Task: estimate the GFN1-xTB (tight binding) result for Ga3AlAsP2Sb [Cm].
Answer: energy of mixing from Ga3AlAs3Sb and Ga3AlP3Sb in the R3m structure -15.73 meV/atom